{"formula": "Sc₃NiGe₃", "sg": "No. 12", "xc": "r2SCAN", "absorptive part of the interband relative permittivity at 3 eV": 14, "absorptive part of the interband relative permittivity at 5 eV": 11}
{"formula": "NpPu₄O₁₀", "sg": "No. 87", "xc": "r2SCAN+U", "absolute difference between majority- and minority-spin VBM energies [eV]": 1.44, "spin splitting between the conduction band edges [eV]": 0.97}